First-principles data

Si(111), with one H on each top Si atom, then modified (added H: 1.7 per nm²), recoil ejection of SiH from the surface, individual trajectory after a 9.896 eV surface-normal kick toward the vacuum on SiH as a whole, linked to the slab by 3 Si–Si bonds, its Si located 1.50 Å below the uppermost atom, 1.15 nm² cell at 0 K by r2SCAN molecular dynamics => ΔE_pot(t = 97.69 fs) 8.47 eV